Simulation summary

one H2 molecule on free-standing graphene with a divacancy
functional: rev-vdW-DF2 on r²SCAN+rVV10 geometries
remark: r2SCAN+rVV10 missed its lab check on the few such cases measured; the molecule can also react with the sheet
ΔE<sub>ads</sub> in the physisorption well (negative when bound): -0.056 eV

AlMe3 adsorbed on α-cristobalite SiO2(101) with 4.9 Si-CH3 per nm², coverage 0.61 per nm², intact
functional: HSE06-D3//r²SCAN+rVV10
remark: not checked against measurements
adsorption energy referenced to half a gas-phase Al2Me6 dimer: 0.04 eV

AlMe3 adsorbed on AlN(10-10), with one F on each top Al and one H on each top N, coverage 1.08 per nm², intact
functional: RPBE-D3//r²SCAN+rVV10
remark: not checked against measurements
adsorption energy referenced to half a gas-phase Al2Me6 dimer: -0.32 eV